Relaxed structures from a DFT study of AlMe2(OiPr) adsorbed on fluorinated anatase TiO2(101), with 5.2 terminal F and 5.2 bridging F per nm²

They can include metastable forms and reference structures, such as a clean host or a free molecule. Learned potentials proposed many of the starting structures, and made any amorphous part.

A slab (AlC5F24H13O85Ti48), relaxed in r2SCAN+rVV10 with the first 42 atoms held:
176
Lattice="11.3252 0 0 0 10.2475 0 0 0 39" pbc="T T F"
F 3.767 3.546 5.002
F 7.538 3.544 5.002
F 11.314 3.545 5
F 1.879 8.669 5.002
F 5.65 8.667 5.001
F 9.429 8.669 5.001
F 3.764 1.224 6.089
F 7.542 1.224 6.09
F 11.317 1.224 6.089
F 1.877 6.347 6.089
F 5.652 6.347 6.089
F 9.429 6.348 6.089
Ti 3.766 3.128 6.697
Ti 7.542 3.128 6.697
Ti 11.317 3.127 6.695
Ti 1.878 8.25 6.697
Ti 5.652 8.25 6.696
Ti 9.428 8.251 6.696
O 1.878 3.411 6.979
O 5.653 3.412 6.982
O 9.428 3.411 6.98
O 3.765 8.535 6.982
O 7.541 8.535 6.98
O 11.316 8.536 6.98
O 3.765 4.921 7.495
O 7.541 4.921 7.494
O 11.316 4.92 7.494
O 1.878 10.044 7.495
O 5.653 10.044 7.493
O 9.428 10.045 7.494
Ti 3.766 0.142 7.724
Ti 7.541 0.141 7.724
Ti 11.317 0.142 7.724
Ti 1.879 5.265 7.725
Ti 5.654 5.265 7.725
Ti 9.43 5.266 7.725
O 3.767 1.957 8.402
O 7.542 1.957 8.403
O 11.316 1.958 8.403
O 1.879 7.081 8.402
O 5.655 7.081 8.403
O 9.43 7.081 8.403
O 1.876 4.925 9.569
O 5.652 4.927 9.565
O 9.43 4.926 9.569
O 3.767 10.047 9.566
O 7.542 10.047 9.567
O 11.317 10.048 9.568
Ti 3.765 1.678 10.264
Ti 7.542 1.677 10.265
Ti 11.316 1.676 10.264
Ti 1.879 6.798 10.265
Ti 5.656 6.802 10.262
Ti 9.43 6.797 10.265
O 1.878 2.019 10.469
O 5.653 2.019 10.469
O 9.43 2.018 10.47
O 3.767 7.144 10.465
O 7.545 7.144 10.466
O 11.318 7.141 10.471
O 3.763 3.508 11.025
O 7.544 3.509 11.023
O 11.316 3.509 11.024
O 1.879 8.632 11.024
O 5.656 8.633 11.028
O 9.432 8.632 11.027
Ti 1.877 3.854 11.225
Ti 5.654 3.852 11.222
Ti 9.429 3.853 11.226
Ti 3.767 8.977 11.216
Ti 7.545 8.98 11.221
Ti 11.318 8.979 11.223
O 3.76 0.586 11.902
O 7.545 0.588 11.904
O 11.316 0.589 11.909
O 1.884 5.711 11.912
O 5.659 5.721 11.9
O 9.433 5.711 11.912
O 1.864 3.553 13.102
O 5.653 3.568 13.081
O 9.435 3.551 13.099
O 3.762 8.676 13.093
O 7.551 8.68 13.097
O 11.32 8.678 13.1
Ti 3.764 0.286 13.769
Ti 7.54 0.288 13.774
Ti 11.315 0.286 13.777
Ti 1.882 5.406 13.779
Ti 5.661 5.415 13.761
Ti 9.434 5.406 13.779
O 1.874 0.632 13.978
O 5.652 0.623 13.965
O 9.432 0.634 13.976
O 3.77 5.761 13.977
O 7.549 5.761 13.982
O 11.322 5.759 13.984
O 3.758 2.123 14.504
O 7.544 2.122 14.521
O 1.883 7.242 14.55
O 5.658 7.254 14.523
O 11.317 2.114 14.573
O 9.434 7.242 14.553
Ti 5.649 2.441 14.75
Ti 3.773 7.585 14.739
Ti 7.546 7.59 14.747
Ti 1.882 2.453 14.755
Ti 9.424 2.451 14.759
Ti 11.322 7.587 14.754
O 1.896 4.336 15.44
O 9.454 4.333 15.433
O 5.662 4.357 15.414
O 3.758 9.478 15.43
O 7.544 9.483 15.437
O 11.313 9.473 15.434
O 1.93 2.173 16.629
O 5.625 2.184 16.562
O 9.382 2.175 16.628
O 0.002 7.329 16.618
O 3.792 7.321 16.612
O 7.515 7.328 16.608
Ti 5.674 3.958 17.207
Ti 1.905 4.029 17.272
Ti 9.439 4.027 17.265
Ti 3.8 9.157 17.255
Ti 7.494 9.176 17.269
Ti 11.303 9.194 17.269
O 0.01 4.347 17.521
O 3.801 4.332 17.541
O 7.551 4.366 17.478
O 1.887 9.538 17.497
O 5.643 9.488 17.491
O 9.408 9.552 17.488
O 11.31 0.778 18.045
O 1.904 5.865 18.01
O 5.667 5.875 18.037
O 9.446 5.865 18.011
O 3.817 0.723 18.207
O 7.481 0.729 18.227
Ti 1.839 1.034 18.327
Ti 3.811 6.148 18.31
Ti 0.01 6.161 18.291
Ti 7.544 6.151 18.292
Ti 9.358 1.038 18.354
Ti 5.582 0.91 18.79
F 5.814 2.847 18.864
F 1.9 2.943 18.931
F 9.408 2.95 18.926
F 3.735 8.049 18.906
F 7.665 8.036 18.886
F 11.309 8.088 18.894
F 5.929 9.59 19.943
F 1.807 0.619 20.039
F 3.789 5.723 20.021
F 7.545 5.725 19.999
F 0.02 5.78 20.002
F 9.495 0.624 20.055
H 4.098 3.143 20.406
O 5.085 1.344 20.633
H 6.513 3.581 21.015
C 4.587 2.599 21.215
H 3.02 9.163 21.429
Al 5.428 10.04 21.627
C 5.752 3.393 21.768
H 2.764 1.635 21.885
H 4.109 7.911 22.006
H 5.385 4.357 22.123
C 3.872 8.978 22.087
H 7.778 0.619 22.254
C 3.568 2.252 22.28
H 6.208 2.865 22.608
C 7.001 0.025 22.742
H 3.14 3.178 22.667
H 7.447 9.303 22.984
H 4.041 1.734 23.122
H 3.538 9.149 23.114
H 6.775 0.506 23.699

A slab (AlC5F24H13O85Ti48), relaxed in r2SCAN+rVV10 with the first 42 atoms held:
176
Lattice="11.3252 0 0 0 10.2475 0 0 0 39" pbc="T T F"
F 3.767 3.546 5.002
F 7.538 3.544 5.002
F 11.314 3.545 5
F 1.879 8.669 5.002
F 5.65 8.667 5.001
F 9.429 8.669 5.001
F 3.764 1.224 6.089
F 7.542 1.224 6.09
F 11.317 1.224 6.089
F 1.877 6.347 6.089
F 5.652 6.347 6.089
F 9.429 6.348 6.089
Ti 3.766 3.128 6.697
Ti 7.542 3.128 6.697
Ti 11.317 3.127 6.695
Ti 1.878 8.25 6.697
Ti 5.652 8.25 6.696
Ti 9.428 8.251 6.696
O 1.878 3.411 6.979
O 5.653 3.412 6.982
O 9.428 3.411 6.98
O 3.765 8.535 6.982
O 7.541 8.535 6.98
O 11.316 8.536 6.98
O 3.765 4.921 7.495
O 7.541 4.921 7.494
O 11.316 4.92 7.494
O 1.878 10.044 7.495
O 5.653 10.044 7.493
O 9.428 10.045 7.494
Ti 3.766 0.142 7.724
Ti 7.541 0.141 7.724
Ti 11.317 0.142 7.724
Ti 1.879 5.265 7.725
Ti 5.654 5.265 7.725
Ti 9.43 5.266 7.725
O 3.767 1.957 8.402
O 7.542 1.957 8.403
O 11.316 1.958 8.403
O 1.879 7.081 8.402
O 5.655 7.081 8.403
O 9.43 7.081 8.403
O 1.876 4.925 9.57
O 5.653 4.926 9.566
O 9.43 4.925 9.57
O 3.766 10.048 9.565
O 7.54 10.047 9.565
O 11.316 10.049 9.567
Ti 3.765 1.679 10.265
Ti 7.541 1.679 10.264
Ti 11.316 1.677 10.264
Ti 1.877 6.795 10.265
Ti 5.653 6.801 10.264
Ti 9.429 6.795 10.265
O 1.877 2.021 10.468
O 5.653 2.022 10.468
O 9.429 2.021 10.469
O 3.764 7.142 10.466
O 7.543 7.142 10.466
O 11.316 7.139 10.472
O 3.763 3.509 11.028
O 7.543 3.509 11.029
O 11.316 3.509 11.025
O 1.876 8.632 11.023
O 5.653 8.633 11.023
O 9.43 8.631 11.023
Ti 1.877 3.853 11.23
Ti 5.653 3.857 11.223
Ti 9.43 3.853 11.23
Ti 3.764 8.979 11.214
Ti 7.543 8.978 11.213
Ti 11.316 8.979 11.221
O 3.761 0.587 11.9
O 7.545 0.586 11.899
O 11.316 0.589 11.907
O 1.879 5.71 11.916
O 5.653 5.722 11.903
O 9.428 5.709 11.916
O 1.863 3.549 13.104
O 9.444 3.55 13.105
O 5.652 3.572 13.084
O 3.76 8.678 13.09
O 7.546 8.677 13.089
O 11.315 8.679 13.097
Ti 3.764 0.29 13.768
Ti 7.541 0.29 13.767
Ti 11.315 0.289 13.775
Ti 1.875 5.401 13.783
Ti 5.652 5.413 13.77
Ti 9.43 5.401 13.782
O 1.873 0.639 13.969
O 5.653 0.621 13.963
O 9.433 0.639 13.969
O 3.762 5.758 13.984
O 7.543 5.758 13.983
O 11.315 5.753 13.992
O 3.76 2.123 14.511
O 7.545 2.123 14.507
O 1.877 7.24 14.549
O 9.428 7.241 14.548
O 5.653 7.257 14.514
O 11.315 2.111 14.593
Ti 5.654 2.446 14.744
Ti 3.764 7.59 14.733
Ti 7.541 7.589 14.732
Ti 11.315 7.588 14.75
Ti 1.883 2.448 14.766
Ti 9.422 2.449 14.766
O 1.878 4.328 15.442
O 9.421 4.33 15.444
O 5.654 4.36 15.428
O 3.74 9.482 15.425
O 7.566 9.482 15.424
O 11.315 9.475 15.427
O 1.943 2.165 16.639
O 5.657 2.181 16.55
O 9.357 2.165 16.639
O 3.805 7.328 16.602
O 7.505 7.328 16.605
O 11.313 7.335 16.614
Ti 5.65 3.926 17.221
Ti 1.885 4.023 17.275
Ti 9.414 4.025 17.277
Ti 3.803 9.172 17.254
Ti 7.504 9.17 17.251
Ti 11.318 9.205 17.264
O 5.654 9.505 17.432
O 3.78 4.337 17.529
O 7.519 4.332 17.546
O 11.312 4.34 17.521
O 1.89 9.569 17.472
O 9.417 9.565 17.479
O 1.878 5.861 17.991
O 5.65 5.88 18.039
O 9.42 5.863 17.997
O 11.316 0.783 18.059
O 3.828 0.692 18.292
O 7.477 0.69 18.292
Ti 3.785 6.155 18.283
Ti 7.51 6.158 18.289
Ti 11.312 6.162 18.276
Ti 1.907 1.036 18.364
Ti 9.433 1.035 18.358
Ti 5.67 0.831 18.854
F 5.633 2.781 18.89
F 1.893 2.945 18.938
F 9.428 2.945 18.937
F 3.609 8.049 18.869
F 7.654 8.058 18.878
F 11.318 8.095 18.883
F 5.586 9.324 19.839
F 3.763 5.788 20.004
F 7.527 5.798 20.012
F 11.313 5.792 19.988
F 1.78 0.626 20.068
F 9.524 0.626 20.067
H 7.262 3.457 20.508
O 5.757 1.154 20.758
H 4.632 3.743 20.769
H 8.058 2.24 21.526
C 7.238 2.957 21.473
Al 5.681 9.72 21.585
C 5.914 2.27 21.705
C 4.692 3.157 21.681
H 8.238 9.512 21.669
H 3.783 2.561 21.785
H 3.131 9.816 21.848
H 7.392 3.716 22.242
C 7.405 9.189 22.297
H 7.462 8.097 22.366
H 4.741 3.852 22.521
C 3.968 9.465 22.457
H 5.953 1.764 22.681
H 3.791 8.405 22.665
H 7.586 9.571 23.306
H 3.909 9.98 23.421

A slab (AlC5F24H13O85Ti48), relaxed in r2SCAN+rVV10 with the first 42 atoms held:
176
Lattice="11.3252 0 0 0 10.2475 0 0 0 39" pbc="T T F"
F 3.767 3.546 5.002
F 7.538 3.544 5.002
F 11.314 3.545 5
F 1.879 8.669 5.002
F 5.65 8.667 5.001
F 9.429 8.669 5.001
F 3.764 1.224 6.089
F 7.542 1.224 6.09
F 11.317 1.224 6.089
F 1.877 6.347 6.089
F 5.652 6.347 6.089
F 9.429 6.348 6.089
Ti 3.766 3.128 6.697
Ti 7.542 3.128 6.697
Ti 11.317 3.127 6.695
Ti 1.878 8.25 6.697
Ti 5.652 8.25 6.696
Ti 9.428 8.251 6.696
O 1.878 3.411 6.979
O 5.653 3.412 6.982
O 9.428 3.411 6.98
O 3.765 8.535 6.982
O 7.541 8.535 6.98
O 11.316 8.536 6.98
O 3.765 4.921 7.495
O 7.541 4.921 7.494
O 11.316 4.92 7.494
O 1.878 10.044 7.495
O 5.653 10.044 7.493
O 9.428 10.045 7.494
Ti 3.766 0.142 7.724
Ti 7.541 0.141 7.724
Ti 11.317 0.142 7.724
Ti 1.879 5.265 7.725
Ti 5.654 5.265 7.725
Ti 9.43 5.266 7.725
O 3.767 1.957 8.402
O 7.542 1.957 8.403
O 11.316 1.958 8.403
O 1.879 7.081 8.402
O 5.655 7.081 8.403
O 9.43 7.081 8.403
O 1.878 4.924 9.571
O 5.653 4.924 9.571
O 9.429 4.924 9.571
O 3.767 10.048 9.57
O 7.54 10.047 9.57
O 11.316 10.048 9.57
Ti 3.765 1.677 10.265
Ti 7.543 1.676 10.265
Ti 11.316 1.676 10.265
Ti 1.878 6.8 10.265
Ti 5.654 6.806 10.267
Ti 9.43 6.8 10.266
O 1.879 2.023 10.464
O 5.654 2.023 10.464
O 9.429 2.023 10.465
O 3.767 7.146 10.465
O 7.542 7.146 10.466
O 11.317 7.145 10.466
O 3.767 3.507 11.036
O 7.541 3.507 11.036
O 11.316 3.507 11.038
O 1.879 8.631 11.034
O 5.654 8.631 11.036
O 9.429 8.631 11.034
Ti 1.878 3.857 11.218
Ti 5.654 3.859 11.203
Ti 9.429 3.857 11.218
Ti 3.765 8.981 11.216
Ti 7.543 8.981 11.217
Ti 11.316 8.981 11.218
O 3.764 0.589 11.909
O 7.543 0.589 11.909
O 11.317 0.59 11.909
O 1.881 5.713 11.91
O 5.654 5.712 11.911
O 9.428 5.713 11.911
O 1.879 3.555 13.104
O 5.654 3.551 13.1
O 9.427 3.555 13.104
O 3.765 8.678 13.102
O 7.542 8.679 13.103
O 11.317 8.678 13.101
Ti 3.762 0.285 13.774
Ti 7.545 0.285 13.774
Ti 11.316 0.285 13.774
Ti 1.878 5.41 13.775
Ti 5.654 5.42 13.776
Ti 9.431 5.409 13.775
O 1.879 0.64 13.973
O 5.654 0.643 13.964
O 9.429 0.64 13.973
O 3.767 5.762 13.978
O 7.542 5.761 13.98
O 11.317 5.762 13.974
O 3.767 2.119 14.556
O 7.54 2.119 14.556
O 11.316 2.119 14.557
O 1.88 7.245 14.552
O 5.654 7.243 14.552
O 9.429 7.245 14.551
Ti 1.877 2.464 14.742
Ti 5.654 2.47 14.696
Ti 9.43 2.463 14.743
Ti 3.764 7.587 14.741
Ti 7.545 7.587 14.742
Ti 11.317 7.586 14.745
O 5.653 4.339 15.434
O 9.435 4.35 15.439
O 1.877 4.35 15.439
O 3.77 9.474 15.436
O 7.538 9.475 15.438
O 11.316 9.47 15.433
O 1.881 2.194 16.621
O 5.654 2.173 16.619
O 9.424 2.193 16.622
O 3.765 7.318 16.621
O 7.544 7.318 16.621
O 11.316 7.315 16.619
Ti 1.876 4.027 17.263
Ti 9.435 4.025 17.262
Ti 5.656 4.069 17.265
Ti 7.554 9.148 17.261
Ti 3.754 9.152 17.26
Ti 11.315 9.152 17.259
O 3.765 4.37 17.519
O 7.546 4.371 17.512
O 11.318 4.367 17.525
O 1.879 9.493 17.504
O 5.655 9.512 17.505
O 9.427 9.496 17.503
O 11.316 0.756 18.029
O 1.881 5.883 18.046
O 5.655 5.88 18.025
O 9.431 5.881 18.05
O 3.765 0.753 18.057
O 7.539 0.752 18.071
Ti 5.654 1.079 18.18
Ti 1.871 1.042 18.321
Ti 9.435 1.041 18.33
Ti 3.756 6.164 18.323
Ti 7.557 6.161 18.327
Ti 11.318 6.165 18.333
F 1.885 2.935 18.924
F 9.424 2.934 18.926
F 5.664 2.953 18.901
F 3.771 8.068 18.918
F 7.552 8.062 18.919
F 11.316 8.068 18.918
F 1.848 0.594 20.017
F 9.464 0.586 20.022
F 3.783 5.747 20.026
F 7.523 5.726 20.024
F 11.322 5.748 20.031
F 5.623 0.691 20.051
H 5.734 8.363 20.727
H 4.099 3.296 21.104
H 7.397 3.046 21.203
H 3.408 9.172 21.306
H 3.098 1.911 21.65
Al 5.593 1.329 21.8
C 3.992 2.504 21.848
H 5.594 6.955 21.79
C 5.874 8.01 21.751
H 8.143 1.569 21.881
C 7.319 2.276 21.975
H 6.931 8.1 22.006
H 3.188 7.736 22.32
C 3.542 8.77 22.313
C 5.017 8.828 22.707
O 5.447 10.161 22.746
H 3.922 2.95 22.841
H 7.363 2.756 22.954
H 2.937 9.357 23.004
H 5.124 8.421 23.721

A slab (AlC5F24H13O85Ti48), relaxed in r2SCAN+rVV10 with the first 42 atoms held:
176
Lattice="11.3252 0 0 0 10.2475 0 0 0 39" pbc="T T F"
F 3.767 3.546 5.002
F 7.538 3.544 5.002
F 11.314 3.545 5
F 1.879 8.669 5.002
F 5.65 8.667 5.001
F 9.429 8.669 5.001
F 3.764 1.224 6.089
F 7.542 1.224 6.09
F 11.317 1.224 6.089
F 1.877 6.347 6.089
F 5.652 6.347 6.089
F 9.429 6.348 6.089
Ti 3.766 3.128 6.697
Ti 7.542 3.128 6.697
Ti 11.317 3.127 6.695
Ti 1.878 8.25 6.697
Ti 5.652 8.25 6.696
Ti 9.428 8.251 6.696
O 1.878 3.411 6.979
O 5.653 3.412 6.982
O 9.428 3.411 6.98
O 3.765 8.535 6.982
O 7.541 8.535 6.98
O 11.316 8.536 6.98
O 3.765 4.921 7.495
O 7.541 4.921 7.494
O 11.316 4.92 7.494
O 1.878 10.044 7.495
O 5.653 10.044 7.493
O 9.428 10.045 7.494
Ti 3.766 0.142 7.724
Ti 7.541 0.141 7.724
Ti 11.317 0.142 7.724
Ti 1.879 5.265 7.725
Ti 5.654 5.265 7.725
Ti 9.43 5.266 7.725
O 3.767 1.957 8.402
O 7.542 1.957 8.403
O 11.316 1.958 8.403
O 1.879 7.081 8.402
O 5.655 7.081 8.403
O 9.43 7.081 8.403
O 1.878 4.924 9.572
O 5.653 4.924 9.571
O 9.429 4.924 9.572
O 3.767 10.047 9.571
O 7.54 10.047 9.571
O 11.316 10.048 9.571
Ti 3.764 1.677 10.265
Ti 7.543 1.677 10.265
Ti 11.316 1.676 10.265
Ti 1.878 6.8 10.266
Ti 5.654 6.807 10.268
Ti 9.43 6.8 10.266
O 1.879 2.024 10.463
O 5.654 2.024 10.463
O 9.429 2.023 10.464
O 3.766 7.147 10.464
O 7.542 7.147 10.465
O 11.317 7.146 10.465
O 3.766 3.506 11.039
O 7.541 3.506 11.039
O 11.316 3.505 11.042
O 1.879 8.63 11.038
O 5.654 8.63 11.039
O 9.429 8.63 11.038
Ti 1.878 3.857 11.216
Ti 5.654 3.86 11.197
Ti 9.43 3.857 11.216
Ti 3.764 8.982 11.214
Ti 7.544 8.982 11.215
Ti 11.316 8.982 11.218
O 3.763 0.589 11.91
O 7.545 0.589 11.91
O 11.317 0.59 11.911
O 1.88 5.713 11.912
O 5.654 5.713 11.912
O 9.428 5.713 11.912
O 1.879 3.554 13.107
O 5.654 3.552 13.099
O 9.428 3.554 13.108
O 3.765 8.677 13.105
O 7.542 8.678 13.106
O 11.317 8.678 13.105
Ti 3.761 0.285 13.774
Ti 7.546 0.284 13.774
Ti 11.316 0.284 13.776
Ti 1.877 5.409 13.775
Ti 5.654 5.423 13.775
Ti 9.431 5.408 13.775
O 1.878 0.641 13.973
O 5.654 0.643 13.962
O 9.429 0.641 13.974
O 3.766 5.764 13.977
O 7.542 5.763 13.979
O 11.317 5.763 13.975
O 3.767 2.118 14.56
O 7.541 2.118 14.56
O 11.316 2.117 14.565
O 1.879 7.243 14.558
O 5.654 7.242 14.559
O 9.429 7.243 14.558
Ti 1.877 2.465 14.738
Ti 5.654 2.471 14.681
Ti 9.431 2.464 14.74
Ti 3.762 7.588 14.738
Ti 7.546 7.588 14.739
Ti 11.317 7.587 14.744
O 1.877 4.35 15.442
O 5.653 4.339 15.435
O 9.434 4.349 15.443
O 3.768 9.475 15.439
O 7.54 9.475 15.441
O 11.317 9.471 15.439
O 1.881 2.193 16.629
O 5.655 2.171 16.616
O 9.424 2.192 16.63
O 3.762 7.318 16.626
O 7.547 7.317 16.626
O 11.316 7.314 16.627
Ti 1.875 4.026 17.263
Ti 9.435 4.022 17.263
Ti 5.656 4.074 17.261
Ti 3.753 9.149 17.26
Ti 7.555 9.145 17.261
Ti 11.315 9.148 17.261
O 3.765 4.37 17.52
O 7.546 4.37 17.515
O 11.318 4.368 17.527
O 1.879 9.496 17.509
O 5.655 9.512 17.498
O 9.428 9.498 17.508
O 11.316 0.753 18.047
O 5.655 5.879 18.02
O 3.768 0.752 18.063
O 7.537 0.75 18.076
O 1.881 5.882 18.054
O 9.43 5.88 18.059
Ti 5.654 1.085 18.152
Ti 1.871 1.045 18.317
Ti 9.434 1.043 18.327
Ti 3.754 6.165 18.318
Ti 7.558 6.162 18.323
Ti 11.317 6.165 18.334
F 1.888 2.939 18.93
F 5.66 2.947 18.904
F 9.422 2.937 18.933
F 3.776 8.068 18.925
F 7.545 8.062 18.925
F 11.316 8.067 18.926
F 1.871 0.613 20.024
F 9.442 0.599 20.028
F 3.795 5.746 20.027
F 7.51 5.728 20.025
F 11.323 5.748 20.035
F 5.627 0.682 20.059
H 5.746 8.372 20.754
H 4.179 3.35 21.151
H 7.337 3.126 21.26
H 3.406 9.168 21.31
H 3.15 1.93 21.597
Al 5.608 1.305 21.763
H 8.124 1.62 21.842
H 5.61 6.974 21.826
C 5.88 8.031 21.783
C 4.016 2.537 21.858
C 7.3 2.319 21.993
H 6.934 8.131 22.047
H 3.188 7.74 22.33
C 3.535 8.775 22.321
C 5.005 8.843 22.726
O 5.42 10.187 22.763
H 3.948 2.908 22.879
H 7.332 2.73 23.002
H 2.92 9.362 23.004
H 5.109 8.449 23.744

The free adsorbate (AlC5H13O), relaxed in r2SCAN+rVV10:
20
AlC5H13O
Al 0.044 -1.339 -0.084
C 1.544 -1.149 1.149
H 1.384 -0.362 1.89
H 2.457 -0.88 0.607
H 1.759 -2.075 1.687
C -0.625 -3.059 -0.687
H 0.173 -3.676 -1.109
H -1.406 -2.958 -1.443
H -1.043 -3.636 0.144
C 0.715 1.934 -0.824
C -0.699 1.419 -0.6
C -1.252 1.857 0.748
O -0.754 0.014 -0.717
H 0.738 3.026 -0.82
H 1.097 1.587 -1.785
H 1.38 1.577 -0.034
H -1.346 1.827 -1.388
H -2.258 1.461 0.891
H -0.614 1.486 1.555
H -1.294 2.946 0.82
